Calculated properties

Task: estimate the ωB97X-D3(BJ) result for the transition state of the gas-phase protolysis Si(CH3)3(N(CH3)2) + HCOOH → Si(CH3)3(OCHO) + HN(CH3)2 (singlet PES).
Answer: modulus of the imaginary frequency ω‡ 101 cm-1 and sum of Hirshfeld charges on the atoms of the first reactant 0.17 e

Q: What does ωB97X-D3(BJ) give for the transition state for the gas-phase reaction of SiCl₃(CH₂CH₂CH₃) with Si(OH)(OSiH₃)₃ to give Si(OSiH₃)₃(OSiCl₂(CH₂CH₂CH₃)) and HCl (singlet path; second reactant: a molecular model of a lone silanol; surface modeled: silica)?
A: The modulus of the imaginary frequency ω‡ is 190 cm-1 and the sum of Hirshfeld charges on the atoms of the first reactant is -0.12 e.

Task: estimate the ωB97X-D3(BJ) result for the transition state (TS) of Si(OCH₃)₃(CH₂CH₂CH₃)(g) + cyclo[OSiH₂OSiH₂OSiH₂](g) → Si(OCH₃)₂(CH₂CH₂CH₃)(OSiH₂OSiH₂OSiH₂OCH₃)(g) (singlet path, step 1 of 2; second reactant: a molecular model of a siloxane ring of three Si; surface modeled: silica).
Answer: modulus of the imaginary frequency ω‡ 71 cm-1, O–Si distance for the extra bond between the two reactants 2.01 angstrom, O-Si Mayer bond order (extra bond between the reactants) 0.42 and sum of Hirshfeld charges on the atoms of the first reactant 0.18 e

Task: estimate the ωB97X-D3(BJ) result for the transition state of the gas-phase reaction Ru(cyclo[CHCHCHCHN])(EtCp) + Si(OH)(NH2)3 → Ru(cyclo[CHCHCHCHN])(OSi(NH2)3) + EtCpH (singlet path; second reactant: a molecular model of a silanol on nitride; surface modeled: silicon nitride; EtCpH: 1-ethylcyclopentadiene) (remark: another of the model's groups binds in the highest saddle, which may lie too low).
Answer: modulus of the imaginary frequency ω‡ 1375 cm-1, Ru–N distance for the extra bond between the two reactants 2.16 angstrom, Ru-N Mayer bond order (extra bond between the reactants) 0.46 and sum of Hirshfeld charges on the atoms of the first reactant -0.01 e

Task: estimate the ωB97X-D3(BJ) result for the activated complex in the gas-phase protolytic reaction MoCl₅ + (CH₃)₃CNH₂ → Mo((CH₃)₃CNH)Cl₄ + HCl (on the doublet potential energy surface).
Answer: modulus of the imaginary frequency ω‡ 648 cm-1, sum of Hirshfeld charges on the atoms of the first reactant -0.09 e and net spin population on the first reactant fragment 1.00

Q: What does ωB97X-D3(BJ) give for the transition state of the gas-phase oxidative addition Ru(Me-amd)2(CO) + H2O → RuH(Me-amd)2(OH)(CO) (singlet path; Me-amd: N,N'-dimethylacetamidinate)?
A: The modulus of the imaginary frequency ω‡ is 512 cm-1 and the sum of Hirshfeld charges on the atoms of the first reactant is 0.24 e.

Q: What does ωB97X-D3(BJ) give for the gas-phase protonolysis TS for RhCl₃ + N₂H₄ → Rh(NH₂NH)Cl₂ + HCl (singlet PES)?
A: The modulus of the imaginary frequency ω‡ is 853 cm-1 and the sum of Hirshfeld charges on the atoms of the first reactant is -0.38 e.

Q: What does ωB97X-D3(BJ) give for the transition state of the gas-phase ligand exchange Ir(acac)(CO)2 + BCl3 → IrCl(CO)2 + BCl2OC(CH3)(CHC(CH3)(O)) (singlet path, step 1 of 2; acac: acetylacetonate)?
A: The modulus of the imaginary frequency ω‡ is 72 cm-1 and the sum of Hirshfeld charges on the atoms of the first reactant is 0.30 e.

Q: What does ωB97X-D3(BJ) give for the transition state of the gas-phase abstraction Ir(MeCp)(cod) + H → Ir(cyclo[CH2CH2CHCHCH2CHCHCH])(MeCp) + H2 (doublet path; cod: 1,5-cyclooctadiene)?
A: The modulus of the imaginary frequency ω‡ is 1316 cm-1, the sum of Hirshfeld charges on the atoms of the first reactant is 0.06 e and the net spin population on the first reactant fragment is 0.54.

Q: What does ωB97X-D3(BJ) give for the transition state of the gas-phase reaction Ru(C2H5)Cp(CO) + SiH(OSiH3)3 → RuH(Si(OSiH3)3)(C2H5)Cp(CO) (singlet path; second reactant: a molecular model of a hydride; surface modeled: silica)?
A: The modulus of the imaginary frequency ω‡ is 181 cm-1 and the sum of Hirshfeld charges on the atoms of the first reactant is 0.06 e.

Task: estimate the ωB97X-D3(BJ) result for the gas-phase oxidative-addition TS for RhH(CO)₃ + H₂ → RhH₃(CO)₃ (step 2 of the 2-step path with 2S+1 = 1).
Answer: modulus of the imaginary frequency ω‡ 793 cm-1 and sum of Hirshfeld charges on the atoms of the first reactant 0.06 e

Task: estimate the ωB97X-D3(BJ) result for TS(Ni(CH₂CHCH₂)₂ + Si₂H₆ → Ni(CH₂CHCH₂)(SiH₃) + SiH₃CH₂CHCH₂, gas-phase silylation) (singlet PES).
Answer: modulus of the imaginary frequency ω‡ 161 cm-1, Ni–Si distance for the extra bond between the two reactants 2.36 angstrom, Ni-Si Mayer bond order (extra bond between the reactants) 0.45, C–Si distance for the extra bond between the two reactants 2.54 angstrom, C-Si Mayer bond order (extra bond between the reactants) 0.32 and sum of Hirshfeld charges on the atoms of the first reactant 0.11 e